Task: estimate the r2SCAN result for tetragonal HfLiSiAs in P4/nmm, No. 129.
Answer: signed spin polarisation of the current (majority +, minority −) 0.0 %

Task: estimate the r2SCAN result for A15 IrTi3.
Answer: signed spin polarisation of the current (majority +, minority −) 9 %, lowest Drude plasma frequency in any crystal direction 3.23 eV, maximum directional plasma frequency ωp,max 3.23 eV, resistivity–mean free path product 13.0 10⁻¹⁶ Ω m², resistivity times electron mean free path along the axis where the product is smallest 13.0 10⁻¹⁶ Ω m² and ρ0λ along the worst transport axis 13.0 10⁻¹⁶ Ω m²

Task: estimate the r2SCAN result for CaPdSn in Pnma.
Answer: signed spin polarisation of the current (majority +, minority −) 0.0 % and plasma frequency anisotropy ωp,max/ωp,min 1.28

Task: estimate the r²SCAN+rVV10 result for orthorhombic BaGe5 in Imma, No. 74.
Answer: signed spin polarisation of the current (majority +, minority −) 0.0 %, Fermi velocity (RMS average) 9.52 10⁵ m/s, lowest Drude plasma frequency in any crystal direction 1.88 eV, resistivity–mean free path product 21.2 10⁻¹⁶ Ω m², resistivity times electron mean free path along the axis where the product is smallest 8.9 10⁻¹⁶ Ω m² and ρ0λ along the worst transport axis 98.3 10⁻¹⁶ Ω m²

Q: What does r²SCAN+rVV10 give for Tl5Te3 in I4/mcm?
A: The signed spin polarisation of the current (majority +, minority −) is 0.0 %, the Fermi velocity (RMS average) is 4.65 10⁵ m/s, the lowest Drude plasma frequency in any crystal direction is 1.88 eV, the resistivity–mean free path product is 47.2 10⁻¹⁶ Ω m², the resistivity times electron mean free path along the axis where the product is smallest is 33.5 10⁻¹⁶ Ω m² and the ρ0λ along the worst transport axis is 59.3 10⁻¹⁶ Ω m².

Task: estimate the r2SCAN result for hexagonal Cu3BaTe3 in P6_3/m, No. 176.
Answer: signed spin polarisation of the current (majority +, minority −) 0.0 %, lowest Drude plasma frequency in any crystal direction 1.83 eV, maximum directional plasma frequency ωp,max 2.64 eV, resistivity–mean free path product 35.5 10⁻¹⁶ Ω m², resistivity times electron mean free path along the axis where the product is smallest 22.9 10⁻¹⁶ Ω m² and ρ0λ along the worst transport axis 48.9 10⁻¹⁶ Ω m²

Q: What does r2SCAN give for W2Os2Al11 in P-1?
A: The signed spin polarisation of the current (majority +, minority −) is 0.0 %, the lowest Drude plasma frequency in any crystal direction is 1.22 eV, the maximum directional plasma frequency ωp,max is 2.11 eV, the resistivity–mean free path product is 45.0 10⁻¹⁶ Ω m², the resistivity times electron mean free path along the axis where the product is smallest is 30.3 10⁻¹⁶ Ω m² and the ρ0λ along the worst transport axis is 76.6 10⁻¹⁶ Ω m².

Q: What does r2SCAN give for Sc2Cu2In in P4/mbm?
A: The signed spin polarisation of the current (majority +, minority −) is 0.0 %, the lowest Drude plasma frequency in any crystal direction is 2.85 eV, the maximum directional plasma frequency ωp,max is 5.61 eV, the resistivity–mean free path product is 13.1 10⁻¹⁶ Ω m², the resistivity times electron mean free path along the axis where the product is smallest is 7.2 10⁻¹⁶ Ω m² and the ρ0λ along the worst transport axis is 22.4 10⁻¹⁶ Ω m².

Task: estimate the r2SCAN result for tetragonal PbPt5Ge in P4/mmm, No. 123.
Answer: signed spin polarisation of the current (majority +, minority −) 0.0 %

Task: estimate the r²SCAN+rVV10 result for tetragonal Al3Cu in P4/mmm, No. 123.
Answer: signed spin polarisation of the current (majority +, minority −) 0.0 %, Fermi velocity (RMS average) 13.09 10⁵ m/s, lowest Drude plasma frequency in any crystal direction 8.05 eV, resistivity–mean free path product 7.8 10⁻¹⁶ Ω m², resistivity times electron mean free path along the axis where the product is smallest 7.1 10⁻¹⁶ Ω m² and ρ0λ along the worst transport axis 9.9 10⁻¹⁶ Ω m²

Q: What does r²SCAN+rVV10 give for tetragonal NbGeAs in P4/nmm, No. 129?
A: The signed spin polarisation of the current (majority +, minority −) is 0.0 %, the Fermi velocity (RMS average) is 3.69 10⁵ m/s, the lowest Drude plasma frequency in any crystal direction is 2.55 eV, the resistivity–mean free path product is 30.9 10⁻¹⁶ Ω m², the resistivity times electron mean free path along the axis where the product is smallest is 28.9 10⁻¹⁶ Ω m² and the ρ0λ along the worst transport axis is 35.8 10⁻¹⁶ Ω m².

Task: estimate the r2SCAN result for orthorhombic CoWP in Pnma, No. 62.
Answer: signed spin polarisation of the current (majority +, minority −) 0.0 %, lowest Drude plasma frequency in any crystal direction 1.81 eV, maximum directional plasma frequency ωp,max 3.11 eV, resistivity–mean free path product 22.1 10⁻¹⁶ Ω m², resistivity times electron mean free path along the axis where the product is smallest 14.8 10⁻¹⁶ Ω m² and ρ0λ along the worst transport axis 43.9 10⁻¹⁶ Ω m²

Task: estimate the r2SCAN result for Pd2ZnAl in Fm-3m.
Answer: signed spin polarisation of the current (majority +, minority −) 0.0 %, lowest Drude plasma frequency in any crystal direction 8.30 eV, maximum directional plasma frequency ωp,max 8.30 eV, resistivity–mean free path product 7.6 10⁻¹⁶ Ω m², resistivity times electron mean free path along the axis where the product is smallest 7.6 10⁻¹⁶ Ω m² and ρ0λ along the worst transport axis 7.6 10⁻¹⁶ Ω m²

Task: estimate the r2SCAN result for BaCuP in P63/mmc.
Answer: signed spin polarisation of the current (majority +, minority −) 0.0 %

Task: estimate the r2SCAN result for Li3Pd3InGe5 in Pbam.
Answer: signed spin polarisation of the current (majority +, minority −) 0.0 %

Task: estimate the r2SCAN result for Hf6OsBi2 in P-62m.
Answer: signed spin polarisation of the current (majority +, minority −) 0.0 %, lowest Drude plasma frequency in any crystal direction 1.84 eV, maximum directional plasma frequency ωp,max 5.15 eV, resistivity–mean free path product 18.6 10⁻¹⁶ Ω m², resistivity times electron mean free path along the axis where the product is smallest 7.9 10⁻¹⁶ Ω m² and ρ0λ along the worst transport axis 56.7 10⁻¹⁶ Ω m²

Q: What does r2SCAN give for Ba4Pd3Si2P3 in R3?
A: The signed spin polarisation of the current (majority +, minority −) is 0.0 %, the lowest Drude plasma frequency in any crystal direction is 1.12 eV, the maximum directional plasma frequency ωp,max is 1.88 eV, the resistivity–mean free path product is 55.2 10⁻¹⁶ Ω m², the resistivity times electron mean free path along the axis where the product is smallest is 43.4 10⁻¹⁶ Ω m² and the ρ0λ along the worst transport axis is 121.1 10⁻¹⁶ Ω m².

Q: What does r²SCAN+rVV10 give for tetragonal TaHf2Te2 in I4/mmm, No. 139?
A: The signed spin polarisation of the current (majority +, minority −) is 0.0 %, the Fermi velocity (RMS average) is 5.51 10⁵ m/s, the lowest Drude plasma frequency in any crystal direction is 2.05 eV, the resistivity–mean free path product is 22.4 10⁻¹⁶ Ω m², the resistivity times electron mean free path along the axis where the product is smallest is 17.3 10⁻¹⁶ Ω m² and the ρ0λ along the worst transport axis is 56.1 10⁻¹⁶ Ω m².

Q: What does r²SCAN+rVV10 give for LaH in P42/mmc?
A: The signed spin polarisation of the current (majority +, minority −) is 0.0 %, the Fermi velocity (RMS average) is 4.34 10⁵ m/s, the lowest Drude plasma frequency in any crystal direction is 3.54 eV, the resistivity–mean free path product is 15.8 10⁻¹⁶ Ω m², the resistivity times electron mean free path along the axis where the product is smallest is 14.8 10⁻¹⁶ Ω m² and the ρ0λ along the worst transport axis is 18.0 10⁻¹⁶ Ω m².

Q: What does r²SCAN+rVV10 give for tetragonal PdCaN in P4/nmm, No. 129?
A: The signed spin polarisation of the current (majority +, minority −) is -97 %, the Fermi velocity (RMS average) is 1.93 10⁵ m/s, the lowest Drude plasma frequency in any crystal direction is 2.18 eV, the resistivity–mean free path product is 22.4 10⁻¹⁶ Ω m², the resistivity times electron mean free path along the axis where the product is smallest is 21.8 10⁻¹⁶ Ω m² and the ρ0λ along the worst transport axis is 22.7 10⁻¹⁶ Ω m².

Q: What does r2SCAN give for orthorhombic AlPdY in Pnma, No. 62?
A: The signed spin polarisation of the current (majority +, minority −) is 0.0 %, the lowest Drude plasma frequency in any crystal direction is 2.77 eV, the maximum directional plasma frequency ωp,max is 3.93 eV, the resistivity–mean free path product is 19.8 10⁻¹⁶ Ω m², the resistivity times electron mean free path along the axis where the product is smallest is 16.7 10⁻¹⁶ Ω m² and the ρ0λ along the worst transport axis is 26.2 10⁻¹⁶ Ω m².

Task: estimate the PBEsol result for Hf2Pb in I4/mmm.
Answer: signed spin polarisation of the current (majority +, minority −) 0.0 % and plasma frequency anisotropy (ωp,max − ωp,min) 1.06 eV

Q: What does PBEsol give for monoclinic Zr2SiSb3 in P2_1/m, No. 11?
A: The signed spin polarisation of the current (majority +, minority −) is 0.0 % and the plasma frequency anisotropy ωp,max/ωp,mid is 1.1.

Q: What does PBEsol give for L12 Pt3Ge in Pm-3m, No. 221?
A: The signed spin polarisation of the current (majority +, minority −) is 0.0 %.